Computed values

Fe₆AlIn₃Si₆ [P1, triclinic] by r2SCAN -> mixing energy relative to Fe₃Al₂Si₃ and Fe₃In₂Si₃ in the P1̄ structure 5.078 meV atom⁻¹